Simulation summary

* LaCu2Al3 [P6/mmm]: MS-PBEl calculated band-gap energy 0.00 eV
* CsKH4N2 [#6]: HSE12 calculated band-gap energy 3.60 eV
* Cs2AuCdI [P4/nmm]: HSE06 calculated band-gap energy 0.00 eV
* Ba2HfSe4 [#139]: HSE06 calculated band-gap energy 1.17 eV